Simulation summary

When ScInN2 [Pmn21] (+2.4% uniaxial strain along [001]) is calculated with DFT-PBEsol, the lowest optical phonon frequency at Γ (imaginary shown as negative) is 92.93 cm⁻¹, the mean high-frequency relative permittivity is 7.016 and the directionally averaged long-wavelength refractive index is 2.649.

We ran PET-OMat-S (machine-learned potential) on Mn2PI [P3m1] (remark: not the ground state; doubtful: it relaxed to a cell whose proportions differ from the given one's by over 8%) and found that its lowest optical phonon frequency at Γ (imaginary shown as negative) is 28.95 cm⁻¹.

We ran SevenNet-0 (machine-learned potential) on cubic iron silicide (Fe₁₃Si₃) [Pm3̄m] and found that its lowest optical phonon frequency at Γ (imaginary shown as negative) is 59.28 cm⁻¹.

When orthorhombic Sn₂GeSiO₈ [Cmm2] (+1.5% biaxial strain in the (010) plane) is calculated with MACE-MPA-0 (machine-learned potential), the lowest optical phonon frequency at Γ (imaginary shown as negative) is 140.7 cm⁻¹.

We ran PBE+D3 on cubic indium nitride (-4.5% biaxial strain in the (001) plane) and found that its lowest optical phonon frequency at Γ (imaginary shown as negative) is 446.2 cm⁻¹.

When tetragonal yttrium niobate [I4̄m2] is calculated with SevenNet-l3i5 (machine-learned potential), the lowest optical phonon frequency at Γ (imaginary shown as negative) is -173.1 cm⁻¹.

When titanium nitride (-1.5% biaxial strain in the (001) plane) is calculated with PET-MAD-S 1.6 (machine-learned potential), the lowest optical phonon frequency at Γ (imaginary shown as negative) is 526.2 cm⁻¹.

When trigonal SiGe [P3̄m1] is calculated with DFT-PBE, the lowest optical phonon frequency at Γ (imaginary shown as negative) is 78.23 cm⁻¹.

We ran DFT-PBEsol on Al2NP [P4/mmm] and found that its lowest optical phonon frequency at Γ (imaginary shown as negative) is -286.4 cm⁻¹.

When tetragonal lead iron zirconium oxide (PbFeZr₂O₆) [P4/mmm] is calculated with MACE-MPA-0 (machine-learned potential), the lowest optical phonon frequency at Γ (imaginary shown as negative) is -228.1 cm⁻¹.

When tetragonal GePb₂ [I4̄m2] is calculated with DFT-PBE, the lowest optical phonon frequency at Γ (imaginary shown as negative) is 13.33 cm⁻¹.

We ran DFT-PBE on B1 scandium arsenide (+2% biaxial strain in the (001) plane, other dimensions held) and found that its lowest optical phonon frequency at Γ (imaginary shown as negative) is 204.7 cm⁻¹.

We ran SevenNet-l3i5+D3(BJ) (machine-learned potential) on rhombohedral indium gallium oxide (InGaO₃) [R3̄] and found that its lowest optical phonon frequency at Γ (imaginary shown as negative) is 130.7 cm⁻¹.

We ran MACE-MPA-0 (machine-learned potential) on hexagonal yttrium manganese nickel oxide (Y₂MnNiO₆) [P6̄m2] and found that its lowest optical phonon frequency at Γ (imaginary shown as negative) is 95.74 cm⁻¹.

When cubic Na-In compound Na₃In [Fm3̄m] is calculated with DFT (LDA), the lowest optical phonon frequency at Γ (imaginary shown as negative) is 93.27 cm⁻¹.

We ran PET-OMat-S (machine-learned potential) on TaNbSi2 [Immm] and found that its lowest optical phonon frequency at Γ (imaginary shown as negative) is -95.54 cm⁻¹.

We ran GFN1-xTB (tight binding) on a two-dimensional crystal of carbon (-2.4% biaxial strain in its plane) and found that its lowest optical phonon frequency at Γ (imaginary shown as negative) is 729.4 cm⁻¹.

We ran DFT-PBE on trigonal Ge₃Si [P3m1] (-1.5% uniaxial strain along [0001], other dimensions held) and found that its lowest optical phonon frequency at Γ (imaginary shown as negative) is 56.90 cm⁻¹.

We ran DFT-PBEsol on orthorhombic titanium monosilicide [Cmmm] (-1.2% uniaxial strain along [001]) and found that its lowest optical phonon frequency at Γ (imaginary shown as negative) is 147.3 cm⁻¹.

When monoclinic Ru-Rh-Co compound Ru₂RhCo [P2/m] is calculated with MACE-MPA-0 (machine-learned potential), the lowest optical phonon frequency at Γ (imaginary shown as negative) is 80.06 cm⁻¹.

When tetragonal GaH₂F [P4/mmm] is calculated with DFT-PBEsol, the lowest optical phonon frequency at Γ (imaginary shown as negative) is 98.89 cm⁻¹.

When Hg2SeTe [R3m] is calculated with DFT-r2SCAN, the lowest optical phonon frequency at Γ (imaginary shown as negative) is 17.53 cm⁻¹.

When W4SeS7 [R3m] (-0.5% biaxial strain in the (0001) plane) is calculated with PBE+D3(BJ), the lowest optical phonon frequency at Γ (imaginary shown as negative) is 127.5 cm⁻¹ and the mean high-frequency relative permittivity is 11.91.

We ran MACE-MPA-0 (machine-learned potential) on orthorhombic Cr-Ga compound CrGa₄ [Immm] (remark: not the ground state) and found that its lowest optical phonon frequency at Γ (imaginary shown as negative) is -38.42 cm⁻¹.

When hexagonal magnesium chromium boride (Mg₂CrB₆) [P6/mmm] is calculated with PET-OMat-S (machine-learned potential), the lowest optical phonon frequency at Γ (imaginary shown as negative) is 139.8 cm⁻¹.

When tetragonal copper cadmium titanium sulfide (Cu₂CdTiS₄) [I4̄2m] is calculated with DFT-r2SCAN, the lowest optical phonon frequency at Γ (imaginary shown as negative) is 62.27 cm⁻¹.

When orthorhombic Ag₂Bi₂SO₃ [Imm2] is calculated with MACE-MPA-0+D3(BJ) (machine-learned potential), the lowest optical phonon frequency at Γ (imaginary shown as negative) is -236.3 cm⁻¹.

We ran DFT-PBEsol on orthorhombic Ta-W compound TaW [Cmmm] (-3% uniaxial strain along [010]) and found that its lowest optical phonon frequency at Γ (imaginary shown as negative) is 132.5 cm⁻¹.

When PdCd3 [Pm-3m] (-1.5% uniaxial strain along [001]) is calculated with DFT-PBEsol, the lowest optical phonon frequency at Γ (imaginary shown as negative) is 91.06 cm⁻¹.

When wurtzite indium arsenide (-1% biaxial strain in the (11-20) plane) is calculated with PET-OMat-S (machine-learned potential), the lowest optical phonon frequency at Γ (imaginary shown as negative) is 38.93 cm⁻¹.

When 1T-hafnium diselenide is calculated with PBE+D3(BJ), the lowest optical phonon frequency at Γ (imaginary shown as negative) is 99.27 cm⁻¹.

When cubic rubidium cadmium fluoride is calculated with DFT (LDA), the lowest optical phonon frequency at Γ (imaginary shown as negative) is 54.77 cm⁻¹ and the mean high-frequency relative permittivity is 2.534.